Simulation summary

- AlCuAg2 in Pmmm: DFT (LDA) mean atomic volume 14.4 Å³ per atom
- Ru2Co3 in C2/m: MACE-MPA-0 (machine-learned potential) mean atomic volume 12.4 Å³ per atom
- AlLaBr6 in Fm-3m: PET-MAD-S 1.6 (machine-learned potential) mean atomic volume 39.8 Å³ per atom
- InAuTi in F-43m, +3% biaxial strain in the (001) plane: DFT (LDA) mean atomic volume 20.3 Å³ per atom